Task: estimate the r2SCAN+rVV10 result for Ir(100) [Fm-3m] on RbLaO2(10-14) [R-3m] (remark: this method failed a lab check: work of separation).
Answer: work of interfacial separation 1.37 J/m^2